Task: estimate the v2-sregTM result for FePd4 [I4/m] (spins up-up-down).
Answer: highest spin moment of any atom 3.313 Bohr magnetons

Q: What does PET-MAD-S 1.6 (machine-learned potential) give for Ti$_6$Sn$_2$As [P-62m]?
A: The E$_f$ is -0.57 eV per atom.

Task: estimate the rev-vdW-DF2 result for Hf$_2$ZrTiSe$_8$ [P2] (-1.6% isotropic strain within the (100) plane).
Answer: atomic volume 23.5 Å3/atom

Q: What does LDA give for Al$_3$Cu$_7$ [Cm]?
A: The computed bandgap is 0.00 eV.

Task: estimate the PET-OMat-S (machine-learned potential) result for Mo$_2$Rh$_3$Co$_3$ [Amm2].
Answer: atomic volume 13.0 Å3/atom

Task: estimate the HSE06 result for KInO2 [R-3m].
Answer: computed minimum direct band gap 3.890 eV

Task: estimate the r²SCAN result for GaIn$_2$N$_3$ [Imm2].
Answer: strong-absorption onset (α = 10 μm⁻¹) 2.203 eV, spectral reflectance at 589 nm 20.12 %, refractive index at a wavelength of 589 nm 2.535, optical constant k at λ = 589 nm 0.445, refractive index at a wavelength of 193 nm 2.254 and optical constant k at λ = 193 nm 1.316

Q: What does HLE17 give for paraelectric LiNbO3 [R-3c]?
A: The computed bandgap is 2.62 eV.
Measurements on LiNbO3 (R3c) find a band gap of 4.0 eV (approximate value).

Q: What does HSE06 give for CaMn$_2$Sb$_2$ [P-3m1] (at the lattice parameters of CaMn$_2$Bi$_2$)?
A: The net spin moment is 1.99 μ_B/atom.

Q: What does PBEsol give for CeCo2Ga2 [I4/mmm, No. 139]?
A: The atomic volume is 15.9 Å3/atom.

Task: estimate the r2SCAN+rVV10 result for Ge2Sb2Se5 [P-3m1] (P-3m1 order with 14% unlike pairs).
Answer: computed bandgap 0.00 eV

Q: What does PBEsol give for TiAl3-type Pd3In [I4/mmm] (+3.6% shear strain between [100] and [001]) (remark: doubtful: two programs disagree under PBEsol)?
A: The refractive index at a wavelength of 193 nm is 1.440.

Task: estimate the r²SCAN result for CaCu [P6$_3$/mmc] (at the lattice parameters of SrCu).
Answer: computed bandgap 0.00 eV

Q: What does PBEsol give for Ta$_2$Ir$_5$RuGe$_4$ [I4/mmm] (+0.8% isotropic strain within the (001) plane)?
A: The atomic volume is 14.6 Å3/atom.

Task: estimate the vdW-DF3-opt1 result for Ru$_3$CoAl$_4$ [I4/mmm].
Answer: N(E) within ~0.2 eV of E$_F$ 0.660 states/eV per atom

Task: estimate the r²SCAN result for Hf$_5$Cd$_3$ [P4/mmm].
Answer: E$_f$ -0.07 eV per atom